{"formula": "rhombohedral GeTe", "xc": "r²SCAN, Reuss's bound, as under hydrostatic pressure", "K_0 [GPa]": 27, "measured": "bulk modulus = 49.9 GPa"}